hybrid DFT (HSE06) run on baddeleyite-type HfO2, copper interstitial migration, path: the lowest for long-range travel within one plane, charge +1 (remark: not checked against measurements) finished: lowest principal value of the elastic dipole difference, saddle point minus orientation-averaged ground state (positive = expansive) = -2.2 eV, intermediate principal component of the activation elastic dipole, saddle point minus orientation-averaged ground state (positive if it expands the crystal) = 13.9 eV, highest principal value of the activation elastic dipole tensor (saddle point minus orientation-averaged ground state, positive for expansion) = 19.2 eV
DFT (r2SCAN) run on anatase (TiO2), gallium interstitial migration, path: the lowest for long-range travel, charge +3 (remark: not checked against measurements) finished: lowest principal value of the elastic dipole difference, saddle point minus orientation-averaged ground state (positive = expansive) = -6.5 eV, intermediate principal component of the activation elastic dipole, saddle point minus orientation-averaged ground state (positive if it expands the crystal) = 0.7 eV, highest principal value of the activation elastic dipole tensor (saddle point minus orientation-averaged ground state, positive for expansion) = 4.2 eV
DFT (PBEsol) run on hexagonal La2O3, hydrogen interstitial migration, path: the lowest for long-range travel within one plane, charge +1 (remark: a rival form or path lies close; not checked against measurements) finished: lowest principal value of the elastic dipole difference, saddle point minus orientation-averaged ground state (positive = expansive) = -7.1 eV, intermediate principal component of the activation elastic dipole, saddle point minus orientation-averaged ground state (positive if it expands the crystal) = -3.9 eV, highest principal value of the activation elastic dipole tensor (saddle point minus orientation-averaged ground state, positive for expansion) = 3.8 eV
RPBE run on rock-salt TiN in Fm-3m, Zr migration by the vacancy mechanism, path: the lowest for long-range travel, on Ti's site, paired with a vacancy of Ti (remark: not checked against measurements) finished: lowest principal value of the elastic dipole difference, saddle point minus orientation-averaged ground state (positive = expansive) = -5.2 eV, intermediate principal component of the activation elastic dipole, saddle point minus orientation-averaged ground state (positive if it expands the crystal) = -1.9 eV, highest principal value of the activation elastic dipole tensor (saddle point minus orientation-averaged ground state, positive for expansion) = 28.7 eV
DFT (r2SCAN) run on GaAs, diffusion of gallium-site tin via gallium vacancies, path: the lowest for long-range travel, charge -2 (remark: a rival form or path lies close; this method missed its lab check) finished: lowest principal value of the elastic dipole difference, saddle point minus orientation-averaged ground state (positive = expansive) = -2.9 eV, intermediate principal component of the activation elastic dipole, saddle point minus orientation-averaged ground state (positive if it expands the crystal) = 0.2 eV, highest principal value of the activation elastic dipole tensor (saddle point minus orientation-averaged ground state, positive for expansion) = 5.7 eV
DFT (PBEsol) run on HfZrO4 in Pc, calcium interstitial migration, an ordered alloy, path: the lowest for long-range travel along one line, charge +2 (remark: depends on the cell's size; a rival form or path lies close; not checked against measurements) finished: lowest principal value of the elastic dipole difference, saddle point minus orientation-averaged ground state (positive = expansive) = -3.4 eV, intermediate principal component of the activation elastic dipole, saddle point minus orientation-averaged ground state (positive if it expands the crystal) = 0.0 eV, highest principal value of the activation elastic dipole tensor (saddle point minus orientation-averaged ground state, positive for expansion) = 14.9 eV
DD-r²SCAN run on sinoite (Si2N2O), chlorine interstitial migration, path: the lowest for long-range travel along one line, charge -1 (remark: not checked against measurements) finished: lowest principal value of the elastic dipole difference, saddle point minus orientation-averaged ground state (positive = expansive) = -5.4 eV, intermediate principal component of the activation elastic dipole, saddle point minus orientation-averaged ground state (positive if it expands the crystal) = 3.5 eV, highest principal value of the activation elastic dipole tensor (saddle point minus orientation-averaged ground state, positive for expansion) = 6.4 eV
hybrid DFT (HSE06) run on beta-Si3N4 in P63/m, Sb migration by the interstitial mechanism, path: the lowest for long-range travel along one line, charge +1 (remark: not checked against measurements) finished: lowest principal value of the elastic dipole difference, saddle point minus orientation-averaged ground state (positive = expansive) = -1.2 eV, intermediate principal component of the activation elastic dipole, saddle point minus orientation-averaged ground state (positive if it expands the crystal) = 0.3 eV, highest principal value of the activation elastic dipole tensor (saddle point minus orientation-averaged ground state, positive for expansion) = 0.3 eV
DFT (PBEsol) run on rock-salt TiC, diffusion of carbon-site boron via carbon vacancies, path: the lowest for long-range travel (remark: a rival form or path lies close; not checked against measurements) finished: lowest principal value of the elastic dipole difference, saddle point minus orientation-averaged ground state (positive = expansive) = -5.5 eV, intermediate principal component of the activation elastic dipole, saddle point minus orientation-averaged ground state (positive if it expands the crystal) = 2.9 eV, highest principal value of the activation elastic dipole tensor (saddle point minus orientation-averaged ground state, positive for expansion) = 25.4 eV
DFT (r2SCAN) run on fluorite-type NiSi2, oxygen interstitial migration, path: the lowest for long-range travel (remark: not checked against measurements) finished: lowest principal value of the elastic dipole difference, saddle point minus orientation-averaged ground state (positive = expansive) = -9.4 eV, intermediate principal component of the activation elastic dipole, saddle point minus orientation-averaged ground state (positive if it expands the crystal) = -3.3 eV, highest principal value of the activation elastic dipole tensor (saddle point minus orientation-averaged ground state, positive for expansion) = 3.5 eV
RPBE run on Nb in Im-3m, H migration by the interstitial mechanism, path: the lowest for long-range travel (remark: an unconfirmed saddle; the same calculation in PBEsol missed its lab check) finished: lowest principal value of the elastic dipole difference, saddle point minus orientation-averaged ground state (positive = expansive) = -1.5 eV, intermediate principal component of the activation elastic dipole, saddle point minus orientation-averaged ground state (positive if it expands the crystal) = -0.1 eV, highest principal value of the activation elastic dipole tensor (saddle point minus orientation-averaged ground state, positive for expansion) = 1.8 eV
hybrid DFT (HSE06) run on α-quartz GeO2 in P3121, arsenic interstitial migration, path: the lowest for long-range travel along one line, charge +3 (remark: a rival form or path lies close; not checked against measurements) finished: lowest principal value of the elastic dipole difference, saddle point minus orientation-averaged ground state (positive = expansive) = -3.1 eV, intermediate principal component of the activation elastic dipole, saddle point minus orientation-averaged ground state (positive if it expands the crystal) = -0.8 eV, highest principal value of the activation elastic dipole tensor (saddle point minus orientation-averaged ground state, positive for expansion) = 1.3 eV
DFT (PBEsol) run on hcp Ru in P63/mmc, Nb migration by the vacancy mechanism, path: the lowest for long-range travel, on Ru's site, paired with a vacancy of Ru (remark: a rival form or path lies close; this method missed its lab check) finished: lowest principal value of the elastic dipole difference, saddle point minus orientation-averaged ground state (positive = expansive) = 0.5 eV, intermediate principal component of the activation elastic dipole, saddle point minus orientation-averaged ground state (positive if it expands the crystal) = 6.8 eV, highest principal value of the activation elastic dipole tensor (saddle point minus orientation-averaged ground state, positive for expansion) = 11.0 eV
DFT (PBEsol) run on CuAu-type InGaAs2, nickel interstitial migration, an ordered alloy, path: the lowest for long-range travel, charge 0 (remark: a rival form or path lies close; not checked against measurements) finished: lowest principal value of the elastic dipole difference, saddle point minus orientation-averaged ground state (positive = expansive) = -1.7 eV, intermediate principal component of the activation elastic dipole, saddle point minus orientation-averaged ground state (positive if it expands the crystal) = -1.3 eV, highest principal value of the activation elastic dipole tensor (saddle point minus orientation-averaged ground state, positive for expansion) = 0.9 eV
DFT (PBEsol) run on monoclinic ZrO2 in P21/c, In migration by the interstitial mechanism, path: the lowest for long-range travel within one plane, charge +1 (remark: a rival form or path lies close; not checked against measurements) finished: lowest principal value of the elastic dipole difference, saddle point minus orientation-averaged ground state (positive = expansive) = -9.7 eV, intermediate principal component of the activation elastic dipole, saddle point minus orientation-averaged ground state (positive if it expands the crystal) = 13.8 eV, highest principal value of the activation elastic dipole tensor (saddle point minus orientation-averaged ground state, positive for expansion) = 16.0 eV
hybrid DFT (HSE06) run on ZnO, diffusion of zinc-site silicon via zinc vacancies, path: the lowest for long-range travel within one plane, charge 0 (remark: a rival form or path lies close; not checked against measurements) finished: lowest principal value of the elastic dipole difference, saddle point minus orientation-averaged ground state (positive = expansive) = -8.3 eV, intermediate principal component of the activation elastic dipole, saddle point minus orientation-averaged ground state (positive if it expands the crystal) = -1.1 eV, highest principal value of the activation elastic dipole tensor (saddle point minus orientation-averaged ground state, positive for expansion) = 1.2 eV
DFT (PBEsol) run on rhombohedral LaAlO3 in R-3c, diffusion of oxygen-site nitrogen via oxygen vacancies, path: the lowest for long-range travel, charge +1 (remark: rough, as the host's stress is far from linear; a rival form or path lies close; an unconfirmed saddle; not checked against measurements) finished: lowest principal value of the elastic dipole difference, saddle point minus orientation-averaged ground state (positive = expansive) = -4.3 eV, intermediate principal component of the activation elastic dipole, saddle point minus orientation-averaged ground state (positive if it expands the crystal) = 6.8 eV, highest principal value of the activation elastic dipole tensor (saddle point minus orientation-averaged ground state, positive for expansion) = 10.9 eV
hybrid DFT (HSE06) run on alpha-Al2O3 in R-3c, Li migration by the interstitial mechanism, path: the lowest for long-range travel within one plane, charge +1 (remark: a rival form or path lies close; not checked against measurements) finished: lowest principal value of the elastic dipole difference, saddle point minus orientation-averaged ground state (positive = expansive) = 5.7 eV, intermediate principal component of the activation elastic dipole, saddle point minus orientation-averaged ground state (positive if it expands the crystal) = 9.3 eV, highest principal value of the activation elastic dipole tensor (saddle point minus orientation-averaged ground state, positive for expansion) = 15.3 eV
hybrid DFT (HSE06) run on low quartz (SiO2), aluminum interstitial migration, path: the lowest for long-range travel along one line, charge +3 (remark: a rival form or path lies close; not checked against measurements) finished: lowest principal value of the elastic dipole difference, saddle point minus orientation-averaged ground state (positive = expansive) = -5.7 eV, intermediate principal component of the activation elastic dipole, saddle point minus orientation-averaged ground state (positive if it expands the crystal) = -2.1 eV, highest principal value of the activation elastic dipole tensor (saddle point minus orientation-averaged ground state, positive for expansion) = 1.8 eV
DFT (r2SCAN) run on diamond (C), diffusion of carbon-site nitrogen via carbon vacancies, path: the lowest for long-range travel, charge 0 (remark: this method missed its lab check) finished: lowest principal value of the elastic dipole difference, saddle point minus orientation-averaged ground state (positive = expansive) = -32.3 eV, intermediate principal component of the activation elastic dipole, saddle point minus orientation-averaged ground state (positive if it expands the crystal) = 4.3 eV, highest principal value of the activation elastic dipole tensor (saddle point minus orientation-averaged ground state, positive for expansion) = 12.2 eV
DFT (PBEsol) run on GaP, arsenic interstitial migration, path: the lowest for long-range travel, charge -1 (remark: a rival form or path lies close; not checked against measurements) finished: lowest principal value of the elastic dipole difference, saddle point minus orientation-averaged ground state (positive = expansive) = -8.4 eV, intermediate principal component of the activation elastic dipole, saddle point minus orientation-averaged ground state (positive if it expands the crystal) = 3.4 eV, highest principal value of the activation elastic dipole tensor (saddle point minus orientation-averaged ground state, positive for expansion) = 4.6 eV
hybrid DFT (HSE06) run on zinc-blende ZnS in F-43m, Cu migration by the interstitial mechanism, path: the lowest for long-range travel, charge +1 (remark: a loosely converged saddle; not checked against measurements) finished: lowest principal value of the elastic dipole difference, saddle point minus orientation-averaged ground state (positive = expansive) = -1.3 eV, intermediate principal component of the activation elastic dipole, saddle point minus orientation-averaged ground state (positive if it expands the crystal) = -1.2 eV, highest principal value of the activation elastic dipole tensor (saddle point minus orientation-averaged ground state, positive for expansion) = -1.1 eV
DFT (r2SCAN) run on cassiterite (SnO2), hydrogen interstitial migration, path: the lowest for long-range travel along one line, charge +1 (remark: not checked against measurements) finished: lowest principal value of the elastic dipole difference, saddle point minus orientation-averaged ground state (positive = expansive) = -4.4 eV, intermediate principal component of the activation elastic dipole, saddle point minus orientation-averaged ground state (positive if it expands the crystal) = -1.1 eV, highest principal value of the activation elastic dipole tensor (saddle point minus orientation-averaged ground state, positive for expansion) = 2.6 eV
DFT (PBEsol) run on AlN, diffusion of aluminum-site silicon via aluminum vacancies, path: the lowest for long-range travel within one plane, charge -2 (remark: a rival form or path lies close; not checked against measurements) finished: lowest principal value of the elastic dipole difference, saddle point minus orientation-averaged ground state (positive = expansive) = -13.6 eV, intermediate principal component of the activation elastic dipole, saddle point minus orientation-averaged ground state (positive if it expands the crystal) = -6.8 eV, highest principal value of the activation elastic dipole tensor (saddle point minus orientation-averaged ground state, positive for expansion) = 3.3 eV